- Ge substituting for one Si atom in the top layer of the Ni/Si-terminated NiSi(010) surface, b < a < c setting: r2SCAN+rVV10 on rescaled rev-vdW-DF2 geometries (remark: the same calculation in rev-vdW-DF2 missed its lab check on pure metals) substitution energy (Ge taken from solid Ge, Si returned to solid Si) -0.09 eV, segregation energy (from the like site 5.0 Å deep, negative if this site is favored) -0.58 eV
- Cl_Si in Ti₅Si₃(0001) (top surface layer, Si/Ti-terminated): BEEF-vdW on rescaled rev-vdW-DF2 geometries (remark: the same calculation in rev-vdW-DF2 missed its lab check on pure metals; metastable, as the impurity lies lower away from the site) substitution energy (Cl taken from gaseous HCl minus ½ H2, Si returned to solid Si) -0.47 eV, segregation energy (from the like site 5.1 Å deep, negative if this site is favored) -2.91 eV
- Mo-substituted NiSi₂(111) (Si-terminated, one Si → Mo, site depth 3.0 Å), Mo moves off-site on relaxation: BEEF-vdW on rescaled rev-vdW-DF2 geometries (remark: the same calculation in rev-vdW-DF2 missed its lab check on pure metals) substitution energy (Mo taken from solid Mo, Si returned to solid Si) 0.70 eV, segregation energy (from the like site 4.6 Å deep, negative if this site is favored) 0.11 eV
- Cu-doped stepped Ir(211) (one dopant atom on the Ir site 0.7 Å below the surface): BEEF-vdW on rescaled rev-vdW-DF2 geometries (remark: the same calculation in rev-vdW-DF2 missed its lab check on pure metals) substitution energy (Cu taken from solid Cu, Ir returned to solid Ir) 0.00 eV, segregation energy (from the like site 4.6 Å deep, negative if this site is favored) -0.56 eV
- IrAl(110) slab with one H atom substituted at the Ir site 2.3 Å below its Al/Ir-terminated surface, H sits at the side of the vacancy, whose formation is included: RPBE on rescaled rev-vdW-DF2 geometries (remark: the same calculation in rev-vdW-DF2 missed its lab check on pure metals) substitution energy (H taken from gaseous ½ H2, Ir returned to solid Ir) 1.63 eV, segregation energy (from the like site 4.4 Å deep, negative if this site is favored) -0.31 eV
- one titanium atom incorporated on the aluminum sublattice of Al₃Sc at 4.9 Å below the Al/Sc-terminated (111) face: r2SCAN+rVV10 on rescaled rev-vdW-DF2 geometries (remark: the same calculation in rev-vdW-DF2 missed its lab check on pure metals) substitution energy (Ti taken from solid Ti, Al returned to solid Al) 0.91 eV
- Sn in place of one Si atom in the top plane of the Si-terminated MnP-type RhSi(011) surface, axes b < a < c: RPBE on rescaled rev-vdW-DF2 geometries (remark: the same calculation in rev-vdW-DF2 missed its lab check on pure metals) substitution energy (Sn taken from solid α-Sn, Si returned to solid Si) 0.31 eV, segregation energy (from the like site 4.2 Å deep, negative if this site is favored) -1.33 eV
- Ge-doped Mo(111) (one substitutional Ge in the topmost layer): r2SCAN+rVV10 on rescaled rev-vdW-DF2 geometries (remark: the same calculation in rev-vdW-DF2 missed its lab check on pure metals) substitution energy (Ge taken from solid Ge, Mo returned to solid Mo) -1.84 eV, segregation energy (from the like site 5.2 Å deep, negative if this site is favored) -2.23 eV